Simulation summary

KSrTaO4 (potassium strontium tantalum oxide) (space group P4/nmm, No. 129) by DFT (r2SCAN) => net magnetic moment μ 0.00 μB per atom
zinc-blende MnSe (space group F-43m) by DFT (r2SCAN) => net magnetic moment μ 0.00 μB per atom
Hg2Nb2O7 (space group Fd-3m) by DFT (r2SCAN) => net magnetic moment μ 0.00 μB per atom
C2K2O6Pb (space group R-3m, No. 166) by DFT (r2SCAN) => net magnetic moment μ 0.00 μB per atom
RaBe2Cl6 (radium beryllium chloride) (space group P1, No. 1) by r²SCAN+rVV10 => net magnetic moment μ 0.00 μB per atom
Cs2PtS2 (cesium platinum sulfide) (space group Immm, No. 71) by r²SCAN+rVV10 => net magnetic moment μ 0.00 μB per atom
Rb2PdH3Br3 (space group P31m) by DFT (r2SCAN) => net magnetic moment μ 0.00 μB per atom
potassium hexatitanate (space group C2/m, No. 12) by DFT (r2SCAN) => net magnetic moment μ 0.00 μB per atom
Ir4ZnB3 (iridium zinc boride) (space group Pmmm, No. 47) by DFT-PBEsol => net magnetic moment μ 0.00 μB per atom
Wadsley–Roth Nb9O25P (space group I-4, No. 82) by DFT (r2SCAN) => net magnetic moment μ 0.00 μB per atom
Ti-Ta-In compound Ti2Ta5In (space group P4/mmm, No. 123) by DFT-PBEsol => net magnetic moment μ 0.00 μB per atom
KZnP (potassium zinc phosphide) (space group P-6m2, No. 187) by DFT (r2SCAN) => net magnetic moment μ 0.00 μB per atom
CaBeGe (space group P4/nmm) by DFT (r2SCAN) => net magnetic moment μ 0.00 μB per atom
RbSn2F5 (rubidium tin fluoride) (space group I4/mmm, No. 139) by r²SCAN+rVV10 => net magnetic moment μ 0.00 μB per atom
KGeI3 (space group P21) by r²SCAN+rVV10 => net magnetic moment μ 0.00 μB per atom
Mg2IrH3 (magnesium iridium hydride) (space group Fmmm, No. 69) by DFT-PBEsol => net magnetic moment μ 0.00 μB per atom
CsPt4P2 (cesium platinum phosphide) (space group Cmmm, No. 65) by DFT (r2SCAN) => net magnetic moment μ 0.00 μB per atom
AsIn3Se3 (space group Pmm2, No. 25) by r²SCAN+rVV10 => net magnetic moment μ 0.00 μB per atom
CaThNb2O8 (calcium thorium niobium oxide) (space group C2, No. 5) by DFT (r2SCAN) => net magnetic moment μ 0.00 μB per atom
Y2TeO6 (space group P321) by hybrid DFT (HSE06) => net magnetic moment μ 0.00 μB per atom
K4Cd6As5 (potassium cadmium arsenide) (space group I4/mmm, No. 139) by DFT (r2SCAN) => net magnetic moment μ 0.00 μB per atom
Ca3La2Ge3 (calcium lanthanum germanide) (space group P63/mcm, No. 193) by DFT-PBE => net magnetic moment μ 0.00 μB per atom
Ag2SbTe3 (space group P-3m1, No. 164) by r²SCAN+rVV10 => net magnetic moment μ 0.00 μB per atom
I2PY2 (space group P-3m1, No. 164) by r²SCAN+rVV10 => net magnetic moment μ 0.00 μB per atom